{"compound": "C₁₁H₁₇NO₃", "space_group": "P1", "method": "r²SCAN+rVV10", "B/G": 1.81, "vl [km/s]": 3.87, "shear-wave speed cs [km/s]": 2.18, "average sound speed v_avg [km/s]": 2.43, "Debye characteristic temperature [K]": 357, "minimum lattice thermal conductivity [W m-1 K-1]": 1.1}